Computed values

Crystal  Theory  Remark  Result
cubic YMg (110)/orthorhombic GdAlO3 (001) interface  r²SCAN+rVV10 with HSE06 band edges  this method failed a lab check: a barrier's change between two metals on one substrate; 4f levels left out  electron barrier 2.21 eV; hole barrier 4.62 eV
film of hexagonal SrPd5 (0001) on cubic Ge (111)  r²SCAN+rVV10  this method failed a lab check: work of separation  work of separation 2.89 J/m²
AlP (001) with a VCoSi overlayer  r²SCAN with HSE06 band edges  this method failed its lab check  electron barrier 0.87 eV; hole barrier 1.38 eV
Cmcm CaAg(001) on P-6m2 GaSe(0001)  r²SCAN+rVV10  -  shortest distance across 2.83 Å; interface dipole -0.64 eV
PtZn on CdS(0001)  r²SCAN  -  interface energy 0.89 J/m²
MoTeSe on WSSe  HSE06 with r²SCAN's spin-orbit shift  -  calculated lower sheet's gap 1.904 eV; calculated upper sheet's gap 1.592 eV
α-Ga2O3 (0001) with a ScCu overlayer  r²SCAN  -  interface energy -5.70 J/m²
trigonal MgBe2N2 (0001) with a tetragonal BaCu2O2 (100) overlayer  r²SCAN+rVV10 with HSE06 band edges  -  valence offset (film less substrate) -0.05 eV; conduction offset (film less substrate) -2.89 eV
film of cubic Li2S (110) on tetragonal ZnSnAs2 (110)  r²SCAN+rVV10  -  work of separation 1.04 J/m²; shortest distance across 2.49 Å; interface dipole -1.35 eV
interface between Ca3Cr and a-SiO2  r²SCAN with HSE06 band edges  a learned potential made the glass; doubtful  hole barrier 6.117 eV
P-3m1 PtSe2(0001) on F-43m YPtSb(110)  r²SCAN+rVV10  this method failed a lab check: work of separation  work of separation 0.99 J/m²
cubic ScAl3 (100)/tetragonal ZnP2 (001) interface  r²SCAN+rVV10 with HSE06 band edges  this method failed a lab check: a barrier's change between two metals on one substrate  electron barrier 0.71 eV; hole barrier 1.41 eV
Pnma IrSi(010) on P21/m ZrSe3(001)  r²SCAN+rVV10 with HSE06 band edges  this method failed a lab check: a barrier's change between two metals on one substrate  electron barrier 0.04 eV; hole barrier 0.91 eV
orthorhombic BiF3 (100) with a rhombohedral Bi2GeTe4 (0001) overlayer  r²SCAN+rVV10 with HSE06 band edges  -  valence offset (film less substrate) 3.04 eV
interface between crystalline TaAlN2 and a-HfO2  r²SCAN  a learned potential made the glass; this method failed its lab check  effective work function 3.917 eV
GaN/Al0.375Ga0.625N on Al0.5625Ga0.4375N(0001)  HSE06 + SOC  -  electron barrier from the first layer into the second 0.437 eV; calculated first layer's gap 3.293 eV; calculated second layer's gap 4.073 eV